First-principles data

## Co diffusing along a symmetric Σ5 (310)[001] tilt boundary in BCC niobium
DFT-r2SCAN results
remark: this method missed its lab check
energy of the Co–vacancy complex on Nb sites above the most stable Co configuration there: 0.71 eV